reaction Ti(N(CH3)2)2Cl* + AlH(CH3)2Cl* → TiH(N(CH3)2)2Cl* + Al(CH3)2Cl* on Al-terminated Al3Ti(110) by harmonic transition-state theory on rev-vdW-DF2 (remark: this method missed its lab check on barriers; an adsorbate has partly split; only an estimate, as no saddle converged) -> log₁₀(k_−1/s⁻¹), reverse step, per site with θ = 1 for each reacting adsorbate, T = 300 °C 8.2
dissociation of adsorbed SiBr2 into adsorbed SiBr and Br on Si/Ti-terminated C54 TiSi2(131) (a < b < c setting) by harmonic transition-state theory on r²SCAN+rVV10//rev-vdW-DF2 (remark: the same calculation in rev-vdW-DF2 missed its lab check on barriers; a lower minimum than the products' lies just after the saddle; no saddle, as the path falls straight to the products; a reactant or product has no intact minimum) -> log₁₀(k_−1/s⁻¹), reverse step, per site with θ = 1 for each reacting adsorbate, T = 300 °C 13.1
dissociation of adsorbed CH into adsorbed C and H atoms on the Al/Sc-terminated Al3Sc(111) surface by harmonic transition-state theory on RPBE//rev-vdW-DF2 (remark: an adsorbed atom has sunk below the surface) -> log₁₀(k_−1/s⁻¹), reverse step, per site with θ = 1 for each reacting adsorbate, T = 300 °C -1.4
AlH2I(ads) → AlH2(ads) + I(ads) on the Mo(110) surface by harmonic transition-state theory on r²SCAN+rVV10//rev-vdW-DF2 (remark: the same calculation in rev-vdW-DF2 missed its lab check on barriers) -> log₁₀(k_−1/s⁻¹), reverse step, per site with θ = 1 for each reacting adsorbate, T = 300 °C 9.9, log10 of the reaction probability per incident gas molecule at 300 °C 0.0
reaction Al(CH3CH(CH2)CH3)2(Cp)* → Al(CH3CH(CH2)CH3)(Cp)* + CH3CH(CH2)CH3* on Al-terminated θ-CuAl2(001) by harmonic transition-state theory on rev-vdW-DF2 (remark: this method missed its lab check on barriers; a bond is so stretched that an adsorbate may be little more than its pieces) -> log₁₀(k_−1/s⁻¹), reverse step, per site with θ = 1 for each reacting adsorbate, T = 300 °C 7.8
Al(CH3)3Cl(ads) → Al(CH3)3(ads) + Cl(ads) on IrAl(110) with mixed Al/Ir termination by harmonic transition-state theory on optB88-vdW//rev-vdW-DF2 (remark: the same calculation in rev-vdW-DF2 missed its lab check on barriers; a bond is so stretched that an adsorbate may be little more than its pieces; further bonds break past the saddle) -> log₁₀(k_−1/s⁻¹), reverse step, per site with θ = 1 for each reacting adsorbate, T = 300 °C 5.5
CH3CHC* -> CH2CHC* + H* on PtSi(011) with Si termination, in the b < a < c setting by harmonic transition-state theory on RPBE//rev-vdW-DF2 -> log₁₀(k_−1/s⁻¹), reverse step, per site with θ = 1 for each reacting adsorbate, T = 300 °C 1.1
surface reaction Mo(HN(CH3)2)(NH)(ads) → Mo(NH)(ads) + HN(CH3)2(ads) on Mo/N-terminated β-Mo2N(001) by harmonic transition-state theory on rev-vdW-DF2 (remark: this method missed its lab check on barriers; the program warned about an electronic state) -> log₁₀(k_−1/s⁻¹), reverse step, per site with θ = 1 for each reacting adsorbate, T = 300 °C 4.9
formation of adsorbed EtCp and SiI from adsorbed cyclo[C(CH2CH3)(SiI)CHCHCHCH] on nickel-terminated delta-Ni2Si(100) (axis convention b < a < c) by harmonic transition-state theory on rev-vdW-DF2 (remark: this method missed its lab check on barriers; a bond is so stretched that an adsorbate may be little more than its pieces; only an estimate, as no saddle converged) -> log₁₀(k_−1/s⁻¹), reverse step, per site with θ = 1 for each reacting adsorbate, T = 300 °C 3.6
reaction SiH2Cl2* → SiHCl2* + H* on Si-terminated CoSi2(111) precovered with 6.3 CH2CHCH2 per nm², 1.12 nm² cell by harmonic transition-state theory on rev-vdW-DF2 (remark: this method missed its lab check on clean surfaces' barriers; the surface itself rearranges; an adsorbed state may be short-lived; the search may have missed a lower arrangement of the layer; the barrier may be too low, as DFT didn't follow the whole path; a lower path may have been missed) -> log₁₀(k_−1/s⁻¹), reverse step, per site with θ = 1 for each reacting adsorbate, T = 300 °C 5.2
H loss from cyclo[C(CH2CH3)CH2CH2CH2CH]* to the surface, giving cyclo[C(CH2CH3)CH2CH2CHCH]* + H*, on Co(0001) by harmonic transition-state theory on RPBE//rev-vdW-DF2 -> log₁₀(k_−1/s⁻¹), reverse step, per site with θ = 1 for each reacting adsorbate, T = 300 °C 9.1, log10 of the reaction probability per incident gas molecule at 300 °C -14.0
reaction of adsorbed NH3 with adsorbed Br to give adsorbed NH2 and HBr on the Si-terminated hexagonal MoSi2(10-11) surface by harmonic transition-state theory on rev-vdW-DF2 (remark: this method missed its lab check on barriers) -> log₁₀(k_−1/s⁻¹), reverse step, per site with θ = 1 for each reacting adsorbate, T = 300 °C 7.4
dissociation of adsorbed O2 into 2 O adatoms on the Si-terminated NbSi2(10-12) surface by harmonic transition-state theory on rev-vdW-DF2 (remark: this method missed its lab check on barriers; the surface itself rearranges; it probably has a faster way to split; no saddle, as the path falls straight to the products) -> log₁₀(k_−1/s⁻¹), reverse step, per site with θ = 1 for each reacting adsorbate, T = 300 °C -31.2
cleavage of SiH3SiH2* into SiH3* and SiH2* on MnP-type RhSi(011) terminated by Si (axis convention b < a < c) by harmonic transition-state theory on optB88-vdW//rev-vdW-DF2 (remark: the same calculation in rev-vdW-DF2 missed its lab check on barriers; the saddle has no imaginary mode on a rigid slab; the saddle is mainly another motion than the bond's breaking) -> log₁₀(k_−1/s⁻¹), reverse step, per site with θ = 1 for each reacting adsorbate, T = 300 °C 4.1
CH3O* → CH3* + O* on the Sc/Si-terminated ScSi(010) surface (lattice constants c < a < b) by harmonic transition-state theory on optB88-vdW//rev-vdW-DF2 (remark: the same calculation in rev-vdW-DF2 missed its lab check on barriers; the program warned about an electronic state) -> log₁₀(k_−1/s⁻¹), reverse step, per site with θ = 1 for each reacting adsorbate, T = 300 °C -7.7
AlF2I(ads) → AlF2(ads) + I(ads) on NiAl(110) with mixed Al/Ni termination by harmonic transition-state theory on r²SCAN+rVV10//rev-vdW-DF2 (remark: the same calculation in rev-vdW-DF2 missed its lab check on barriers) -> log₁₀(k_−1/s⁻¹), reverse step, per site with θ = 1 for each reacting adsorbate, T = 300 °C 9.7, log10 of the reaction probability per incident gas molecule at 300 °C 0.0
the reaction SiBrI3* → SiBrI2* + I* on Si-terminated tetragonal WSi2(112) by harmonic transition-state theory on optB88-vdW//rev-vdW-DF2 (remark: the same calculation in rev-vdW-DF2 missed its lab check on barriers) -> log₁₀(k_−1/s⁻¹), reverse step, per site with θ = 1 for each reacting adsorbate, T = 300 °C 9.6, log10 of the reaction probability per incident gas molecule at 300 °C 0.0
CH3CH2CH2CH3(ads) → CH3CH2CH2CH2(ads) + H(ads) on NiSi(111) with mixed Ni/Si termination by harmonic transition-state theory on RPBE//rev-vdW-DF2 -> log₁₀(k_−1/s⁻¹), reverse step, per site with θ = 1 for each reacting adsorbate, T = 300 °C -5.2, log10 of the reaction probability per incident gas molecule at 300 °C -17.7
O2(ads) → 2 O(ads) on acac-covered Ir(111) (1.9 ligands nm⁻²), 1.61 nm² cell, acac: acetylacetonate by harmonic transition-state theory on r²SCAN+rVV10//rev-vdW-DF2 (remark: the same calculation in rev-vdW-DF2 missed its lab check on clean surfaces' barriers; the barrier may be too high, as the path starts above the reactants' lowest state) -> log₁₀(k_−1/s⁻¹), reverse step, per site with θ = 1 for each reacting adsorbate, T = 300 °C -10.3
reaction Rh(EtCp)(chd)* → Rh(chd)* + (EtCp)* on Rh(111), chd: 1,3-cyclohexadiene by harmonic transition-state theory on RPBE//rev-vdW-DF2 (remark: the path may rise further; only an estimate, as no saddle converged) -> log₁₀(k_−1/s⁻¹), reverse step, per site with θ = 1 for each reacting adsorbate, T = 300 °C -6.9, log10 of the reaction probability per incident gas molecule at 300 °C -15.2
RuCl2(CO)2(ads) → RuCl2(CO)(ads) + CO(ads) on O-covered Ru(0001), initial O coverage 9.8 atoms nm⁻², 1.02 nm² cell by harmonic transition-state theory on r²SCAN+rVV10//rev-vdW-DF2 (remark: the same calculation in rev-vdW-DF2 missed its lab check on clean surfaces' barriers; the layer rearranges into a higher form than its reference, and a lower one may exist; the barrier may be too high, as the path starts above the reactants' lowest state) -> log₁₀(k_−1/s⁻¹), reverse step, per site with θ = 1 for each reacting adsorbate, T = 300 °C 0.0
splitting of Si2H6* into 2 SiH3* on the silicon-terminated (210) plane of TiSi (b the shortest axis, a the longest) by harmonic transition-state theory on rev-vdW-DF2 (remark: this method missed its lab check on barriers) -> log₁₀(k_−1/s⁻¹), reverse step, per site with θ = 1 for each reacting adsorbate, T = 300 °C 7.5, log10 of the reaction probability per incident gas molecule at 300 °C 0.0
reaction Si2H6* + I* → SiH3SiH2* + HI* on Si-terminated ZrSi2(021) (axes c < a < b) by harmonic transition-state theory on optB88-vdW//rev-vdW-DF2 (remark: the same calculation in rev-vdW-DF2 missed its lab check on barriers; the path may rise further; only an estimate, as no saddle converged) -> log₁₀(k_−1/s⁻¹), reverse step, per site with θ = 1 for each reacting adsorbate, T = 300 °C 9.9
breakdown of CNH already adsorbed on Si-terminated NiSi2(111) into NH* and adsorbed C by harmonic transition-state theory on rev-vdW-DF2 (remark: this method missed its lab check on barriers; the surface itself rearranges; a lower minimum than the products' lies just after the saddle) -> log₁₀(k_−1/s⁻¹), reverse step, per site with θ = 1 for each reacting adsorbate, T = 300 °C 6.4